Calculated properties

With GGA-PBEsol, we obtain for the (11-20) surface of InGaN2 in P3m1 (10.1 Å film) an E_surf of 1.36 J/m^2.
With GGA-PBE, we obtain for the (100) surface plane of ZrO2 (zirconia) in P4_2/nmc (film thickness 7.2 Å) an ionisation energy of 6.02 eV.
With LDA, we obtain for TiTaC2 in P4/mmm an average DOS within approximately ±0.2 eV of the Fermi level of 0.303 states/eV per atom and an average Fermi velocity of 6.667 10⁵ m/s.
Calculations on a sheet of In2SeS in P-3m1 (2 layers) with vdW-DF-cx yield an ionisation energy of 5.88 eV.
With WC, we obtain for a substitutional silver atom in hexagonal close-packed osmium (6.25% Ag-doped, under +1.5% (0001) epitaxial strain) an average DOS within approximately ±0.4 eV of the Fermi level of 0.730 states/eV per atom.
Calculations on the (11-20) surface of CdHgTe2 in P3m1 (4.6 Å film) with PBEsol+D3(BJ) yield an ionisation energy of 5.33 eV.
Measurements on Te (P3121) find a work function of 4.7 eV (contact potential). Calculations on a (0001)-oriented trigonal tellurium surface (film thickness 21.8 Å) with HSE03 yield a work function Φ of 4.66 eV.
Calculations on a neutral yttrium vacancy in Y2CeH9 in P-3m1 (36-atom simulation cell, with respect to the elemental phases) with PET-OMat-S (machine-learned potential) yield a ΔE_f of 3.36 eV.
Calculations on Na2HgO2 in I4/mmm with GGA-PBE yield a computed widest band gap in the vicinity of the Fermi level of 1.669 eV and a computed electronic gap between occupied and empty levels of 1.669 eV.
Calculations on a (010)-oriented Li2CoTiO4 surface in C2/m (film thickness 5.9 Å) with GGA-PBE yield an EA of 4.42 eV.
Calculations on a (11-20)-oriented Ga2AlN3 surface in P3m1 (film thickness 7.9 Å) with LDA yield an EA of 4.21 eV.
With RPBE, we obtain for a (11-20)-oriented ordered In0.75Al0.25P surface in P3m1 (film thickness 10.2 Å) an ionisation energy of 5.16 eV.
With GGA-PBE, we obtain for Ga3AlAs4 in Pm a lattice parameter a of 6.685 Å, a unit-cell parameter b of 4.066 Å, a lattice parameter c of 7.028 Å and an angle between the a and c axes of the conventional cell of 90.02 deg.
With LDA, we obtain for BaSrNb2O6 in P4/mmm a crystallographic density D_x of 6.497 g/cm3, an avg. NN distance r_NN of 2.172 Å, a lattice parameter a of 5.685 Å, a lattice parameter c of 4.008 Å, a mean interatomic distance between strontium and its 12 nearest neighbouring atoms of 2.826 Å and a mean interatomic distance between barium and its 12 nearest neighbouring atoms of 2.853 Å.
Calculations on a (11-20)-oriented CoNi2Si6 surface in P-3m1 (film thickness 3.8 Å) with SevenNet-l3i5 (machine-learned potential) yield an E_surf of 1.41 J/m^2.
With PBE0@PBE, we obtain for a (11-20)-oriented HgMgSeTe surface in R3m (film thickness 13.5 Å) a computed minimum direct band gap of 2.261 eV.
In the lab, bulk GeO2 (rutile, P42/mnm) shows a band gap of 4.68 eV. With r²SCAN, we obtain for the (100) surface of rutile GeO2 in P42/mnm (4.4 Å film) a computed minimum direct band gap of 3.511 eV.
Calculations on a tungsten dopant on a tantalum site (3-fold site) in Ta2NbN3 in P-6 (1 of 12 replaced) with GGA-PBEsol yield a substitutional energy of 1.75 eV.
Calculations on a neutral sulfur vacancy (site 3 of 5) in Hf2Sn2S7Te in Cm (24-atom simulation cell, with respect to the elemental phases) with r²SCAN yield a ΔE_f of 1.88 eV.
In experiments on PbSe (Fm-3m), the band gap is 0.28 eV (cubic, direct). Calculations on B1 lead selenide with HSE yield a computed energy band gap of 0.55 eV.
Calculations on the (10-10) surface of hexagonal InGaO3 in P63/mmc (5.8 Å film) with GGA-PBEsol yield an E_surf of 0.90 J/m^2.
With LDA, we obtain for a freestanding sheet of GeSb2Te4 (GST124) (remark: doubtful) an EA of 4.55 eV.
In the lab, CsNC (Pm-3m) shows a formation enthalpy of -121 kJ/mol (298.15 K). Calculations on CsNC in Amm2 with r2SCAN+D4 yield an E_f of -0.42 eV per atom.
With r2SCAN+D3(BJ)-ATM, we obtain for Ag8SO3 in F-43m a conduction-band effective mass of 0.44 m₀.